Computed values

We ran revPBE on HfMoN₂ in P6̄m2 (remark: doubtful: it includes the strain energy of another functional's geometry) and found that its formation energy is -0.91 eV per atom.
We ran DFT (PBEsol) on WMo₂Si₆ in C222 and found that its formation energy is -0.51 eV per atom.
When CuBiOTe in P4/nmm is calculated with PBEsol+D3 (remark: doubtful: it includes the strain energy of another functional's geometry), the formation energy is -0.60 eV per atom.
We ran PET-MAD-S 1.6+D3(BJ) (machine-learned potential) on an atomically thin sheet of WMoS₂Te₂ in Cm (1 layer) and found that its formation energy is -0.45 eV per atom.
We ran PET-OMat-S+D3(BJ) (machine-learned potential) on an atomically thin sheet of Sn₄Se₃S₅ in Cm (1 layer) and found that its formation energy is -0.40 eV per atom.
When In₃Al₂GaSb₆ in C2 is calculated with DFT (PBEsol), the formation energy is -0.08 eV per atom.
We ran MACE-MPA-0+D3(BJ) (machine-learned potential) on In2AlGaS2Se2 in Pm and found that its formation energy is -0.63 eV per atom.
When Pb₂ZrTiO₆ in P4mm is calculated with SevenNet-l3i5+D3(BJ) (machine-learned potential), the formation energy is -2.43 eV per atom.
We ran DFT (PBE) on Ta₂NbN₃ in P6̄2m (remark: doubtful: it includes the strain energy of another functional's geometry) and found that its formation energy is -1.30 eV per atom.
When Au2Ag7In2Sn in Amm2 is calculated with PET-MAD-S 1.6 (machine-learned potential), the formation energy is 0.04 eV per atom.
We ran LAK on In3Al3P3SbAs2 in P31m (remark: doubtful: it includes the strain energy of another functional's geometry) and found that its formation energy is -0.41 eV per atom.
We ran MACE-MPA-0 (machine-learned potential) on WGeSi in Ibam and found that its formation energy is -0.14 eV per atom.
We ran DFT (PBE) on Ag2GaSn in P-6m2 and found that its formation energy is 0.06 eV per atom.
We ran r²SCAN+SOC on a sheet of TiSnSSe3 in Pm (1 layer) (remark: doubtful: it includes the strain energy of another functional's geometry) and found that its formation energy is -0.82 eV per atom.
We ran DFT (PBE) on SnGe in Imm2 and found that its formation energy is 0.03 eV per atom.
When CdZnCl₄ in C2/m is calculated with RPBE+D3 (remark: doubtful: it includes the strain energy of another functional's geometry), the formation energy is -1.10 eV per atom.